DFT results

Task: estimate the HSE result for Yb2H2BrCl (P4mm).
Answer: bulk elastic modulus 18 GPa

Q: What does GGA-PBEsol give for hexagonal RhCo$_4$ (P-6m2)?
A: The bulk elastic modulus is 244 GPa.

Task: estimate the MACE-MPA-0 (machine-learned potential) result for monoclinic BaAl$_4$O$_7$ (C2/c).
Answer: bulk elastic modulus 95 GPa

Task: estimate the SevenNet-0 (machine-learned potential) result for Cs2AgPbCl6 (Fm-3m).
Answer: bulk elastic modulus 21 GPa

Task: estimate the GGA-PBEsol result for AgIrAu10 (P-1).
Answer: bulk elastic modulus 180 GPa

Q: What does GGA-PBEsol give for monoclinic InGaNAs (Cm)?
A: The bulk elastic modulus is 88 GPa.

Q: What does PET-MAD-S 1.6+D3(BJ) (machine-learned potential) give for ScAgTe2 (P-3m1)?
A: The bulk elastic modulus is 59 GPa.

Task: estimate the GGA-PBEsol result for triclinic V$_2$Ni$_{13}$ (P-1).
Answer: bulk elastic modulus 239 GPa

Q: What does GGA-PBEsol give for trigonal Co$_2$Ga$_3$ (P-3m1)?
A: The bulk elastic modulus is 157 GPa.

Task: estimate the GGA-PBEsol result for cubic YNp$_3$H$_8$ (Pm-3m).
Answer: bulk elastic modulus 84 GPa

Task: estimate the r²SCAN result for trigonal RbAg$_3$Se$_2$ (P-3m1).
Answer: bulk elastic modulus 14 GPa

Task: estimate the r²SCAN result for tetragonal Sr$_4$CaCdPNBi$_2$ (P4mm).
Answer: bulk elastic modulus 42 GPa

Q: What does GGA-PBEsol give for tetragonal CaZrP (P4/nmm)?
A: The bulk elastic modulus is 77 GPa.

Q: What does GFN1-xTB (tight binding) give for Ge3Si11 (Cm)?
A: The bulk elastic modulus is 82 GPa.

Task: estimate the GGA-PBEsol result for tetragonal Co$_2$Zn$_2$Ga (P4/mbm).
Answer: bulk elastic modulus 149 GPa

Q: What does GGA-PBEsol give for Zr6PdSe2 (P-62m)?
A: The bulk elastic modulus is 132 GPa.

Q: What does SevenNet-0 (machine-learned potential) give for Pt5Cu3 (R-3m)?
A: The bulk elastic modulus is 204 GPa.

Q: What does PET-OMAD-S (machine-learned potential) give for monoclinic Mg$_2$MoWSe$_8$ (P2)?
A: The bulk elastic modulus is 53 GPa.

Task: estimate the PET-MAD-S 1.6+D3(BJ) (machine-learned potential) result for triclinic BiSbSe$_4$ (P-1).
Answer: bulk elastic modulus 24 GPa

Task: estimate the GGA-PBEsol result for tetragonal Ti$_2$WRh (P4/mmm).
Answer: bulk elastic modulus 210 GPa

Task: estimate the GGA-PBEsol result for orthorhombic CsYLuBr$_7$ (Amm2).
Answer: bulk elastic modulus 30 GPa

Task: estimate the GGA-PBEsol result for monoclinic NbW$_2$Pt$_2$Si$_6$ (Cm).
Answer: bulk elastic modulus 204 GPa

Q: What does SevenNet-0 (machine-learned potential) give for Na2AgPO4 (I-42m)?
A: The bulk elastic modulus is 55 GPa.

Task: estimate the r²SCAN result for monoclinic Ba$_2$H$_2$Br$_3$Cl (Pm).
Answer: bulk elastic modulus 28 GPa